When Ga₂Ge₂O₇ (C2/c, monoclinic) is calculated with r²SCAN, the r2SCAN electronic dielectric constant is 3.27.
We ran r²SCAN on Ag3AuO2 (R-3m) and found that its r2SCAN electronic dielectric constant is 7.03.
We ran r²SCAN on K₈Pb₃SnCl₁₆ (C2/m, monoclinic) and found that its r2SCAN electronic dielectric constant is 2.94.
When MgGa₂SiN₄ (Pmn2₁, orthorhombic) is calculated with r²SCAN, the r2SCAN electronic dielectric constant is 4.70.
We ran r²SCAN on MgPo (F4̄3m, cubic) and found that its r2SCAN electronic dielectric constant is 6.05.
When BaAl(BO₃)F₂ (P6̄2c, hexagonal) is calculated with r²SCAN, the r2SCAN electronic dielectric constant is 2.69.
We ran r²SCAN on beta-CsBiS₂ and found that its r2SCAN electronic dielectric constant is 5.36.
We ran r²SCAN on Cs₃Ca₂I₂Cl₅ (I4/mmm, tetragonal) and found that its r2SCAN electronic dielectric constant is 2.77.
We ran r²SCAN on Cs₅Ga₃Se₇ (C2/m, monoclinic) and found that its r2SCAN electronic dielectric constant is 4.05.
We ran r²SCAN on CuHg₂AlSe₄ (I4̄, tetragonal) and found that its r2SCAN electronic dielectric constant is 11.91.
When LiNbO3-type ZnSnO3 (R3c) is calculated with r²SCAN, the r2SCAN electronic dielectric constant is 4.30.
When Bi3InS6 (R3m) is calculated with r²SCAN, the r2SCAN electronic dielectric constant is 10.45.
When ScAlCO (P63mc) is calculated with r²SCAN, the r2SCAN electronic dielectric constant is 7.02.
When In₂TeS₄ (I4/m, tetragonal) is calculated with r²SCAN, the r2SCAN electronic dielectric constant is 6.95.
When cubic LaAlO3 (Pm-3m) is calculated with r²SCAN, the r2SCAN electronic dielectric constant is 4.45. In the lab, LaAlO3 (phase not stated) shows an electronic permittivity of 4.
We ran r²SCAN on Ag₃AsSe₄ (Pmn2₁, orthorhombic) and found that its r2SCAN electronic dielectric constant is 10.58.
We ran r²SCAN on elpasolite Rb₂NaYF₆ and found that its r2SCAN electronic dielectric constant is 2.06.
When Al₂BiP (I4̄2d, tetragonal) is calculated with r²SCAN, the r2SCAN electronic dielectric constant is 10.62.
When Ca₂Zr₃O₈ (C2/m, monoclinic) is calculated with r²SCAN, the r2SCAN electronic dielectric constant is 3.73.
When Mg₄Ti₅SnO₁₆ (Cm, monoclinic) is calculated with r²SCAN, the r2SCAN electronic dielectric constant is 4.36.
We ran r²SCAN on Sr₂Sb₂O₇ (Imma, orthorhombic) and found that its r2SCAN electronic dielectric constant is 3.70.
We ran r²SCAN on Cd₅OS₄ (I4̄, tetragonal) and found that its r2SCAN electronic dielectric constant is 5.73.
When Bi6MoO12 (R-3) is calculated with r²SCAN, the r2SCAN electronic dielectric constant is 6.58.
When LiLaO₂ (P2₁/c, monoclinic) is calculated with r²SCAN, the r2SCAN electronic dielectric constant is 4.14.
We ran r²SCAN on RuC₄O₄ (Ibam, orthorhombic) and found that its r2SCAN electronic dielectric constant is 3.57.
We ran r²SCAN on Ag₂GaBS₄ (I4̄, tetragonal) and found that its r2SCAN electronic dielectric constant is 6.67.
We ran r²SCAN on Sr₂HoNbO₆ (Fm3̄m, cubic) and found that its r2SCAN electronic dielectric constant is 4.21.
We ran r²SCAN on AgZn₂InS₄ (I4̄, tetragonal) and found that its r2SCAN electronic dielectric constant is 5.97.
When Cs₂AgTaS₄ (Fddd, orthorhombic) is calculated with r²SCAN, the r2SCAN electronic dielectric constant is 3.63.
When Y₂ZnS₄ (Pnma, orthorhombic) is calculated with r²SCAN, the r2SCAN electronic dielectric constant is 5.43.
We ran r²SCAN on Lu2O3 (Ia-3) and found that its r2SCAN electronic dielectric constant is 3.87. As measured, it has an electronic permittivity of 4.
When zinc-blende MgSe (F-43m) is calculated with r²SCAN, the r2SCAN electronic dielectric constant is 4.24. In experiments on MgSe (rock-salt, Fm-3m), the electronic permittivity is 5.95.